DFT results

[DFT (r2SCAN)] platinum dialuminide in No. 225, Y diffusion via vacancies, on Al's site, paired with a vacancy of Al: Bader charge on Y at the saddle point = 1.73 e, magnetic moment of Y at the transition state = 0 μ_B, relaxation volume at the saddle point = 9.4 Å^3, d_min(Y-Pt) at the TS = 2.67 Å, d_min(Y-Al) at the TS = 3.09 Å